We ran r²SCAN on r²SCAN+rVV10 geometries on a Si atom (bonded to N and 3 C) of intact adsorbed SiMe3(NEt2) on Ru(0001)-p(2×2)-O (θ = 1/4, hcp sites) (coverage 0.99 per nm²) (remark: the hole is probably overscreened in this small cell) and found that its final-state partial charge on Si from Bader analysis, including the charge of the core hole is 2.14 e and its screening electrons gained by the adsorbate with the core hole (Bader count, which overstates charge transfer) is 0.33. When an ordered monolayer of the silanetriol C2H8O3Si (O-H* + R-Si(OH)3 → O-Si(OH)2R* + H2O, R = ethyl) on α-cristobalite SiO2(101) with 4.9 single silanols per nm² (2.45 molecules per nm², 1 per cell) is calculated with rev-vdW-DF2 (remark: the silanes aren't cross-linked), the average number of molecule–surface bonds is 1 per molecule and the d(Si_mol–O_surf) is 1.65 angstrom. When the reaction MoO2Cl2 → MoO2Cl* + Cl* at a full inhibitor layer of methanethiol (bound by MeSH → CH3S* + ½ H2; 7.8 per nm²) on clean Mo(110) surface (1.54 nm² cell) is calculated with optB88-vdW//r²SCAN+rVV10 (remark: not checked against measurements; a product has no bond to the surface, and might desorb; includes a rearrangement of the surface; the inhibitors move aside, over an unknown barrier), the reaction energy from the separated reactants to the adsorbed products is -0.95 eV. When a shorted capacitor of tetragonal (P4mm) PbTiO3 (001) between Rh(001) electrodes (17 cation planes thick, ending in PbO, fcc Rh strained to fit the film, abrupt single-domain model) is calculated with RPBE on r²SCAN+rVV10 geometries (remark: not checked against measurements), the internal electric field along the film normal (positive along the polarization) is -0.7 MV/cm.